Calculated properties

crystal  system  theory  remark  result
the gas-phase reaction Al(CH3CH(CH2)CH3)2(CH2CHCH2) → AlH(CH3CH(CH2)CH3)(CH2CHCH2) + CH3C(CH2)CH3  -  PBE0-D3(BJ)  the same calculation in ωB97M-V missed its lab check on main-group barriers; the saddle lies below the separated products; a bond opens before this saddle, over an unknown barrier  Eyring activation enthalpy at 298 K (single step) 109.1 kJ/mol; ΔS‡(298 K, 1 bar), single step 0 J/(mol K)
ligand-exchange pathway from Ti(CH3)Cl3 + Si2H6 to TiHCl3 + CH3SiH2SiH3 in the gas phase  -  r²SCAN-D4//ωB97X-D3(BJ)  not checked against measurements  enthalpy of the singlet transition state relative to the separated reactants at 298 K 104.7 kJ/mol
gas-phase reaction ZnMeEt → ZnHMe + C2H4  -  PBE0-D3(BJ)  not checked against measurements  one-step enthalpy of the transition state relative to the reactants at 298 K 189.0 kJ/mol; one-step activation entropy at 298 K and 1 bar -7 J/(mol K)
the gas-phase reaction GeMe3(NEtMe) → GeMe3(NHMe) + C2H4  -  r²SCAN-D4//PBE0-D3(BJ)  not checked against measurements  one-step enthalpy of the transition state relative to the reactants at 298 K 246.7 kJ/mol
the gas-phase reaction Si(OCH3)3(CH2CH2CH3) + SiF(OH)(OSiH3)2 → Si(OCH3)2(CH2CH2CH3)(OSiF(OSiH3)2) + CH3OH  second reactant: a molecular model of a silanol beside a fluoride; surface modeled: silica  PBE0-D3(BJ)//ωB97X-D3(BJ)  not checked against measurements  enthalpy of the singlet transition state relative to the separated reactants at 298 K 48.7 kJ/mol
the gas-phase protolysis ZnCl2 + HI → ZnClI + HCl  -  CCSD(T)//ωB97X-D3(BJ)  the same calculation in ωB97M-V missed its lab check on activation energies; its basis overbinds saddles with such heavy atoms, so the barrier is probably too low  enthalpy of the singlet transition state relative to the separated reactants at 298 K 1.0 kJ/mol
gas-phase protolysis Ir(MeCp)(cod) + HCl → Ir(cod)Cl + MeCpH  MeCpH: 1-methylcyclopentadiene, cod: 1,5-cyclooctadiene  ωB97M-V//ωB97X-D3(BJ)  this method missed its lab check on activation energies; the saddle lies below the separated products  enthalpy of the singlet transition state relative to the separated reactants at 298 K 100.1 kJ/mol
gas-phase reaction ZnH2 + H2S → ZnH(SH) + H2  -  PBE0-D3(BJ)  not checked against measurements; the barrier from the reactants' complex may be much higher  enthalpy of activation at 298 K (one step, relative to separated reactants) 45.1 kJ/mol; entropy change from separated reactants to the transition state of one step (298 K, 1 bar) -113 J/(mol K)
gas-phase reaction TaF5 + H2S → TaF4(SH) + HF  -  r²SCAN-D4//PBE0-D3(BJ)  not checked against measurements; the saddle lies below the separated products; the barrier from the reactants' complex may be much higher  enthalpy of activation at 298 K (one step, relative to separated reactants) 24.5 kJ/mol
homogeneous gas reaction MoO2Cl2 + N2H4 → MoO(NH2NH)(OH)Cl2 (addition route)  -  r²SCAN-D4//ωB97X-D3(BJ)  not checked against measurements  enthalpy of the singlet transition state relative to the separated reactants at 298 K 39.7 kJ/mol
gas-phase oxidative addition Ir(MeCp) + H2O → IrH(MeCp)(OH)  -  PW6B95-D3(BJ)//ωB97X-D3(BJ)  the same calculation in ωB97M-V missed its lab check on activation energies; strong spin-orbit coupling is left out  enthalpy of the singlet transition state relative to the separated reactants at 298 K -59.7 kJ/mol
gas-phase reaction SnH3(SiH3) → SnH2 + SiH4  -  CCSD(T)//PBE0-D3(BJ)  not checked against measurements  one-step enthalpy of the transition state relative to the reactants at 298 K 138.4 kJ/mol